Calculated properties

TlAgV2O6 in C2/c, No. 15 / r²SCAN / Vzz(Tl): -8.82 ×10²¹ V/m² / quadrupole asymmetry parameter for thallium: 0.13 / Vzz(Ag): 3.49 ×10²¹ V/m² / quadrupole asymmetry parameter for silver: 0.47 / Vzz(V): -3.82 ×10²¹ V/m² / quadrupole asymmetry parameter for vanadium: 0.38
orthorhombic silver tantalate / r²SCAN / Vzz(Ta): 0.89 ×10²¹ V/m² / quadrupole asymmetry parameter for tantalum: 0.61 / absolute value of eQV_zz/h at the tantalum nucleus: 68.4 MHz / highest nuclear quadrupole resonance frequency of tantalum: 14.1 MHz
CaFe2Cl6 in C2/m, No. 12 / r²SCAN+U+rVV10 / Vzz(Ca): 1.17 ×10²¹ V/m² / quadrupole asymmetry parameter for calcium: 0.18 / absolute value of eQV_zz/h at the calcium nucleus: 1.15 MHz / highest nuclear quadrupole resonance frequency of calcium: 0.247 MHz / Vzz(Fe): 20.3 ×10²¹ V/m² / quadrupole asymmetry parameter for iron: 0.09
LaMnGe3 in Cmmm / r²SCAN / Vzz(La): -0.73 ×10²¹ V/m² / quadrupole asymmetry parameter for lanthanum: 0.82 / absolute value of eQV_zz/h at the lanthanum nucleus: 3.66 MHz / highest nuclear quadrupole resonance frequency of lanthanum: 0.727 MHz / Vzz(Mn): 2.95 ×10²¹ V/m² / quadrupole asymmetry parameter for manganese: 0.00
orthorhombic MgGeN2 in Pna21 / r²SCAN / Vzz(Mg): -0.74 ×10²¹ V/m² / quadrupole asymmetry parameter for magnesium: 0.75 / absolute value of eQV_zz/h at the magnesium nucleus: 3.54 MHz / highest nuclear quadrupole resonance frequency of magnesium: 0.977 MHz / Vzz(Ge): 0.63 ×10²¹ V/m² / quadrupole asymmetry parameter for germanium: 0.54
La3PN in P2_1/m, No. 11 / r²SCAN+rVV10 / Vzz(N): 1.81 ×10²¹ V/m² / quadrupole asymmetry parameter for nitrogen: 1 / absolute value of eQV_zz/h at the nitrogen nucleus: 0.896 MHz / highest nuclear quadrupole resonance frequency of nitrogen: 0.895 MHz
Sr2CaGa2Ge2 in Immm, No. 71 / r²SCAN / Vzz(Ge): -5.20 ×10²¹ V/m² / quadrupole asymmetry parameter for germanium: 0.34 / absolute value of eQV_zz/h at the germanium nucleus: 24.7 MHz / highest nuclear quadrupole resonance frequency of germanium: 4.07 MHz
BaBr2F8 in I-4 / r²SCAN / Vzz(Br): -160 ×10²¹ V/m² / quadrupole asymmetry parameter for bromine: 0.02 / absolute value of eQV_zz/h at the bromine nucleus: 1196 MHz / highest nuclear quadrupole resonance frequency of bromine: 598 MHz
GdIn3 in Pm-3m, No. 221 / r²SCAN / Vzz(Gd): -0.17 ×10²¹ V/m² / quadrupole asymmetry parameter for gadolinium: 0.00 / absolute value of eQV_zz/h at the gadolinium nucleus: 5.18 MHz / highest nuclear quadrupole resonance frequency of gadolinium: 2.59 MHz / Vzz(In): 11.9 ×10²¹ V/m² / quadrupole asymmetry parameter for indium: 0.03
Ta3VRu4 in Pmmm / r²SCAN / Vzz(V): -0.93 ×10²¹ V/m² / quadrupole asymmetry parameter for vanadium: 0.22 / absolute value of eQV_zz/h at the vanadium nucleus: 1.17 MHz / highest nuclear quadrupole resonance frequency of vanadium: 0.250 MHz
RbAuP in Cmce, No. 64 / r²SCAN+rVV10 / Vzz(Rb): -2.62 ×10²¹ V/m² / quadrupole asymmetry parameter for rubidium: 0.87 / absolute value of eQV_zz/h at the rubidium nucleus: 8.44 MHz / highest nuclear quadrupole resonance frequency of rubidium: 4.73 MHz / Vzz(P): 7.28 ×10²¹ V/m² / quadrupole asymmetry parameter for phosphorus: 0.48
Sr4CoO6 in R-3c, No. 167 / r²SCAN+U / Vzz(Co): 13.6 ×10²¹ V/m² / quadrupole asymmetry parameter for cobalt: 0.49 / absolute value of eQV_zz/h at the cobalt nucleus: 138 MHz / highest nuclear quadrupole resonance frequency of cobalt: 28.8 MHz / Vzz(O): 10.9 ×10²¹ V/m² / quadrupole asymmetry parameter for oxygen: 0.29
VIr2Zn in P4/mmm, No. 123 / r²SCAN / Vzz(V): 0.45 ×10²¹ V/m² / quadrupole asymmetry parameter for vanadium: 0.00 / absolute value of eQV_zz/h at the vanadium nucleus: 0.571 MHz / highest nuclear quadrupole resonance frequency of vanadium: 0.122 MHz / Vzz(Zn): -0.86 ×10²¹ V/m² / quadrupole asymmetry parameter for zinc: 0.00
Rb2NaTaSe4 in Fddd / r²SCAN+rVV10 / Vzz(Rb): 4.25 ×10²¹ V/m² / quadrupole asymmetry parameter for rubidium: 0.81 / absolute value of eQV_zz/h at the rubidium nucleus: 13.7 MHz / highest nuclear quadrupole resonance frequency of rubidium: 7.57 MHz / Vzz(Na): -1.20 ×10²¹ V/m² / quadrupole asymmetry parameter for sodium: 0.19
SrY2Ni4Ga2 in C2/m, No. 12 / r²SCAN / Vzz(Ga): 9.48 ×10²¹ V/m² / quadrupole asymmetry parameter for gallium: 0.27 / absolute value of eQV_zz/h at the gallium nucleus: 39.2 MHz / highest nuclear quadrupole resonance frequency of gallium: 19.8 MHz
MgHf(SO4)3 in R3c, No. 161 / r²SCAN / Vzz(Mg): 0.107 ×10²¹ V/m² / quadrupole asymmetry parameter for magnesium: 0.00 / absolute value of eQV_zz/h at the magnesium nucleus: 0.513 MHz / highest nuclear quadrupole resonance frequency of magnesium: 0.154 MHz / Vzz(Hf): 3.03 ×10²¹ V/m² / quadrupole asymmetry parameter for hafnium: 0.00
umbite-type K2TiSi3O9·H2O / r²SCAN / Vzz(Ti): -1.19 ×10²¹ V/m² / quadrupole asymmetry parameter for titanium: 0.80 / absolute value of eQV_zz/h at the titanium nucleus: 7.11 MHz / highest nuclear quadrupole resonance frequency of titanium: 1.42 MHz
TiRhPtAl in I-4m2, No. 119 / r²SCAN / Vzz(Al): 0.41 ×10²¹ V/m² / quadrupole asymmetry parameter for aluminum: 0.00 / absolute value of eQV_zz/h at the aluminum nucleus: 1.44 MHz / highest nuclear quadrupole resonance frequency of aluminum: 0.431 MHz
Hf4Cu2Zn5 in P2/m, No. 10 / r²SCAN / Vzz(Cu): -3.59 ×10²¹ V/m² / quadrupole asymmetry parameter for copper: 0.90 / absolute value of eQV_zz/h at the copper nucleus: 19.1 MHz / highest nuclear quadrupole resonance frequency of copper: 10.8 MHz
Li2BaSbH in Cmcm / r²SCAN / Vzz(H): 0.27 ×10²¹ V/m² / quadrupole asymmetry parameter for hydrogen: 0.09 / absolute value of eQV_zz/h at the hydrogen nucleus: 0.019 MHz / highest nuclear quadrupole resonance frequency of hydrogen: 0.015 MHz
Y3CuGe3 in C2/m, No. 12 / r²SCAN / Vzz(Cu): 1.48 ×10²¹ V/m² / quadrupole asymmetry parameter for copper: 0.08 / absolute value of eQV_zz/h at the copper nucleus: 7.87 MHz / highest nuclear quadrupole resonance frequency of copper: 3.94 MHz
Hf2TiInN in P4/mmm, No. 123 / r²SCAN / Vzz(N): -2.10 ×10²¹ V/m² / quadrupole asymmetry parameter for nitrogen: 0.00 / absolute value of eQV_zz/h at the nitrogen nucleus: 1.04 MHz / highest nuclear quadrupole resonance frequency of nitrogen: 0.780 MHz
Sc2ZrNbN4 in P2/m / r²SCAN / Vzz(Zr): -1.40 ×10²¹ V/m² / quadrupole asymmetry parameter for zirconium: 0.55 / absolute value of eQV_zz/h at the zirconium nucleus: 5.98 MHz / highest nuclear quadrupole resonance frequency of zirconium: 1.70 MHz / Vzz(Nb): -1.64 ×10²¹ V/m² / quadrupole asymmetry parameter for niobium: 0.97
Y8NTe3S3 in R-3m, No. 166 / r²SCAN+rVV10 / Vzz(N): -0.23 ×10²¹ V/m² / quadrupole asymmetry parameter for nitrogen: 0.00 / absolute value of eQV_zz/h at the nitrogen nucleus: 0.115 MHz / highest nuclear quadrupole resonance frequency of nitrogen: 0.087 MHz / Vzz(Te): 8.10 ×10²¹ V/m² / quadrupole asymmetry parameter for tellurium: 0.40
KAg3HfS4 in P-43m, No. 215 / r²SCAN+rVV10 / Vzz(K): 0.00 ×10²¹ V/m² / Vzz(Ag): -3.89 ×10²¹ V/m² / quadrupole asymmetry parameter for silver: 0.00 / Vzz(Hf): 0.00 ×10²¹ V/m² / Vzz(S): -5.76 ×10²¹ V/m² / quadrupole asymmetry parameter for sulfur: 0.00
LaRh4O8 in R-3m / r²SCAN / Vzz(La): -12.2 ×10²¹ V/m² / quadrupole asymmetry parameter for lanthanum: 0.00 / absolute value of eQV_zz/h at the lanthanum nucleus: 60.8 MHz / highest nuclear quadrupole resonance frequency of lanthanum: 13.0 MHz
Zr2Fe2GeSiC in Cm, No. 8 / r²SCAN / Vzz(Ge): 5.65 ×10²¹ V/m² / quadrupole asymmetry parameter for germanium: 0.31 / absolute value of eQV_zz/h at the germanium nucleus: 26.8 MHz / highest nuclear quadrupole resonance frequency of germanium: 4.43 MHz / Vzz(Si): 2.85 ×10²¹ V/m² / quadrupole asymmetry parameter for silicon: 0.16
Sr4AgIn in C2/c, No. 15 / r²SCAN / Vzz(Ag): 6.08 ×10²¹ V/m² / quadrupole asymmetry parameter for silver: 0.09 / Vzz(In): 10.3 ×10²¹ V/m² / quadrupole asymmetry parameter for indium: 0.22 / absolute value of eQV_zz/h at the indium nucleus: 192 MHz / highest nuclear quadrupole resonance frequency of indium: 31.8 MHz
TlCdMoF7 in Cmcm / r²SCAN+U / Vzz(Tl): -5.57 ×10²¹ V/m² / quadrupole asymmetry parameter for thallium: 0.84 / Vzz(Cd): -3.04 ×10²¹ V/m² / quadrupole asymmetry parameter for cadmium: 0.30 / Vzz(Mo): -15.0 ×10²¹ V/m² / quadrupole asymmetry parameter for molybdenum: 0.24
C16H10BrNO3 in P-1, No. 2 / r²SCAN+rVV10 / Vzz(N): -6.78 ×10²¹ V/m² / quadrupole asymmetry parameter for nitrogen: 0.36 / absolute value of eQV_zz/h at the nitrogen nucleus: 3.35 MHz / highest nuclear quadrupole resonance frequency of nitrogen: 2.81 MHz / Vzz(Br): 71.4 ×10²¹ V/m² / quadrupole asymmetry parameter for bromine: 0.08
K2Ag2HgCl6 in C2/m, No. 12 / r²SCAN+rVV10 / Vzz(K): 0.50 ×10²¹ V/m² / quadrupole asymmetry parameter for potassium: 0.65 / absolute value of eQV_zz/h at the potassium nucleus: 0.728 MHz / highest nuclear quadrupole resonance frequency of potassium: 0.389 MHz / Vzz(Ag): -8.90 ×10²¹ V/m² / quadrupole asymmetry parameter for silver: 0.43
Ca5Cu2Cd in I4/mcm, No. 140 / r²SCAN / Vzz(Cu): -2.49 ×10²¹ V/m² / quadrupole asymmetry parameter for copper: 0.33 / absolute value of eQV_zz/h at the copper nucleus: 13.2 MHz / highest nuclear quadrupole resonance frequency of copper: 6.73 MHz / Vzz(Cd): -2.99 ×10²¹ V/m² / quadrupole asymmetry parameter for cadmium: 0.00